{"formula": "cubic CsSnBr3", "sg": "Pm-3m", "case": "(110) surface", "xc": "r2SCAN+rVV10", "energy of adsorption of CO using the density functional chosen for this attempt [eV]": -0.172, "CO bond length after adsorption [angstrom]": 1.125}
{"formula": "In2GeI8", "sg": "C2/m", "case": "(110) surface", "xc": "r2SCAN+rVV10", "energy of adsorption of CO using the density functional chosen for this attempt [eV]": -0.121, "CO bond length after adsorption [angstrom]": 1.127}
{"formula": "Ag2ZrBr6", "sg": "R-3", "case": "(0001) surface", "xc": "r2SCAN+rVV10", "energy of adsorption of CO using the density functional chosen for this attempt [eV]": -0.096, "CO bond length after adsorption [angstrom]": 1.127}
{"formula": "AgUBr6", "sg": "C2", "case": "(100) surface", "xc": "r2SCAN+rVV10", "energy of adsorption of CO using the density functional chosen for this attempt [eV]": -0.369, "CO bond length after adsorption [angstrom]": 1.125}
{"formula": "Ag₂Br₆Mo", "sg": "No. 148", "case": "(0001) face", "xc": "r2SCAN+rVV10", "energy of adsorption of CO using the density functional chosen for this attempt [eV]": -0.191, "CO bond length after adsorption [angstrom]": 1.129}
{"formula": "CaF₅Ga", "sg": "No. 15", "case": "(112̄) face", "xc": "r2SCAN", "energy of adsorption of CO using the density functional chosen for this attempt [eV]": -0.301, "CO bond length after adsorption [angstrom]": 1.122}
{"formula": "Br₆HfMg", "sg": "No. 148", "case": "(011̄2) face", "xc": "r2SCAN+rVV10", "energy of adsorption of CO using the density functional chosen for this attempt [eV]": -0.61}
{"formula": "Cs2AgBiCl6 double perovskite", "sg": "Fm-3m", "case": "(110) surface", "xc": "r2SCAN+rVV10", "energy of adsorption of CO using the density functional chosen for this attempt [eV]": -0.508, "CO bond length after adsorption [angstrom]": 1.130}
{"formula": "rubidium hexafluorohafnate", "sg": "No. 164", "case": "(0001) face", "xc": "r2SCAN", "energy of adsorption of CO using the density functional chosen for this attempt [eV]": -0.142, "CO bond length after adsorption [angstrom]": 1.126}
{"formula": "Br₄MgNa₂", "sg": "No. 55", "case": "(111) face", "xc": "r2SCAN+rVV10", "energy of adsorption of CO using the density functional chosen for this attempt [eV]": -0.453, "CO bond length after adsorption [angstrom]": 1.124}
{"formula": "Br₆GdSb", "sg": "No. 5", "case": "(001) face", "xc": "r2SCAN+rVV10", "energy of adsorption of CO using the density functional chosen for this attempt [eV]": -0.088, "CO bond length after adsorption [angstrom]": 1.127}
{"formula": "F₁₃Hf₂Na₅", "sg": "No. 12", "case": "(201̄) face", "xc": "r2SCAN", "energy of adsorption of CO using the density functional chosen for this attempt [eV]": -0.207, "CO bond length after adsorption [angstrom]": 1.123}
{"formula": "Br₃RbZn", "sg": "No. 15", "case": "(101̄) face", "xc": "r2SCAN+rVV10", "energy of adsorption of CO using the density functional chosen for this attempt [eV]": -0.223}
{"formula": "RbCdBr3", "sg": "C2/c", "case": "(10-1) surface", "xc": "r2SCAN+rVV10", "energy of adsorption of CO using the density functional chosen for this attempt [eV]": -0.228}
{"formula": "Br₂ClGd", "sg": "No. 12", "case": "(001) face", "xc": "r2SCAN+rVV10", "energy of adsorption of CO using the density functional chosen for this attempt [eV]": -0.08, "CO bond length after adsorption [angstrom]": 1.127}